{"formula": "an extra Rh atom in amorphous CaMgSi2O6", "case": "charge +2, mean over cells' lowest sites", "xc": "DFT-r2SCAN", "remark": "this method missed its lab check; a learned potential made the glass", "distance from Rh to its nearest neighbor [angstrom]": 2.04}